First-principles data

4H-SiC (P63mc), In on Si's site, 4H polytype, hexagonal (h) Si site, charge -1, no free-carrier scattering, 1e20 defects/cm³, averaged over directions / PBEsol (partly with r2SCAN force constants) + T-matrix and Boltzmann transport (remark: the same calculation in r2SCAN missed its lab check on dopants that give free carriers; from a small supercell, whose images affect the defect strongly) / lattice thermal conductivity at 300 K (with only the defect's mass change): 164 W/(m K)